DFT results

Within harmonic transition-state theory on r2SCAN+rVV10//rev-vdW-DF2, MoOI2_ads → MoOI_ads + I_ads on silicon-terminated tetragonal MoSi2(112) (remark: the same calculation in rev-vdW-DF2 missed its lab check on barriers; the surface itself rearranges; no saddle, as the path falls straight to the products) is found to have a log10 of the forward rate constant in s⁻¹ (200 °C) of 12.8, a log10 of the forward rate constant in s⁻¹ (300 °C) of 12.8, a log10 of the forward rate constant in s⁻¹ (400 °C) of 12.7 and a log10 of the backward rate constant in s⁻¹ (300 °C, per site at unit coverages) of 9.1. the reaction Ru(CH2C(CH)CH2)* → Ru* + CH2C(CH)CH2* on Ru/Si-terminated CsCl-type RuSi(110) was studied in harmonic transition-state theory on optB88-vdW//rev-vdW-DF2 (remark: the same calculation in rev-vdW-DF2 missed its lab check on barriers), where its log10 of the forward rate constant in s⁻¹ (200 °C) equals -2.4, its log10 of the forward rate constant in s⁻¹ (300 °C) equals 0.3, its log10 of the forward rate constant in s⁻¹ (400 °C) equals 2.2 and its log10 of the backward rate constant in s⁻¹ (300 °C, per site at unit coverages) equals 10.2. dissociation of adsorbed SiCl3F into adsorbed SiCl2F and an adsorbed Cl atom on Ni-terminated δ-Ni2Si(100) (axes b < a < c) was studied in harmonic transition-state theory on r2SCAN+rVV10//rev-vdW-DF2 (remark: the same calculation in rev-vdW-DF2 missed its lab check on barriers), where its log10 of the forward rate constant in s⁻¹ (200 °C) equals 8.5, its log10 of the forward rate constant in s⁻¹ (300 °C) equals 9.2, its log10 of the forward rate constant in s⁻¹ (400 °C) equals 9.7, its log10 of the backward rate constant in s⁻¹ (300 °C, per site at unit coverages) equals 0.1 and its log10 of the reaction probability per collision from the gas (300 °C) equals 0.0. decomposition of surface-bound Ru(C6H6) to Ru* and C6H6* on Al-terminated RuAl (100) was studied in harmonic transition-state theory on RPBE//rev-vdW-DF2 (remark: only an estimate, as no saddle converged), where its log10 of the forward rate constant in s⁻¹ (200 °C) equals -9.8, its log10 of the forward rate constant in s⁻¹ (300 °C) equals -5.8, its log10 of the forward rate constant in s⁻¹ (400 °C) equals -3.0 and its log10 of the backward rate constant in s⁻¹ (300 °C, per site at unit coverages) equals 5.2. Within harmonic transition-state theory on optB88-vdW//rev-vdW-DF2, *Ta(CH2)(CH3) → *Ta(CH3) + *CH2 on the Si-terminated (10-12) facet of TaSi2 (remark: the same calculation in rev-vdW-DF2 missed its lab check on barriers) is found to have a log10 of the forward rate constant in s⁻¹ (200 °C) of 2.9, a log10 of the forward rate constant in s⁻¹ (300 °C) of 4.6 and a log10 of the forward rate constant in s⁻¹ (400 °C) of 5.8. the reaction Ru(C2H5)Cp(CO)2* → Ru(C2H5)Cp(CO)* + CO* on Ru(0001) precovered with 7.5 H per nm² (1.59 nm² cell) was studied in harmonic transition-state theory on rev-vdW-DF2 (remark: this method missed its lab check on clean surfaces' barriers; may be too fast, as any rise to the separated fragments isn't counted), where its log10 of the forward rate constant in s⁻¹ (200 °C) equals 12.7, its log10 of the forward rate constant in s⁻¹ (300 °C) equals 12.9, its log10 of the forward rate constant in s⁻¹ (400 °C) equals 13.0 and its log10 of the reaction probability per collision from the gas (300 °C, if the layer doesn't block it) equals 0.0. Within harmonic transition-state theory on optB88-vdW//rev-vdW-DF2, *(CH3)2NNH2 + *O → *CH3N(CH2)NH2 + *OH on Mo(110) (remark: the same calculation in rev-vdW-DF2 missed its lab check on barriers) is found to have a log10 of the forward rate constant in s⁻¹ (200 °C, per site at unit coverages) of -1.1, a log10 of the forward rate constant in s⁻¹ (300 °C, per site at unit coverages) of 1.2, a log10 of the forward rate constant in s⁻¹ (400 °C, per site at unit coverages) of 2.9 and a log10 of the backward rate constant in s⁻¹ (300 °C, per site at unit coverages) of 4.7. Within harmonic transition-state theory on r2SCAN+rVV10//rev-vdW-DF2, the reaction AlH(CH3)2Br* → AlH(CH3)Br* + CH3* on Al-terminated Al3Ta(110) (remark: the same calculation in rev-vdW-DF2 missed its lab check on barriers; the barrier may be too low, as DFT didn't follow the whole path) is found to have a log10 of the forward rate constant in s⁻¹ (200 °C) of 6.9, a log10 of the forward rate constant in s⁻¹ (300 °C) of 7.6, a log10 of the forward rate constant in s⁻¹ (400 °C) of 8.2 and a log10 of the backward rate constant in s⁻¹ (300 °C, per site at unit coverages) of 3.7.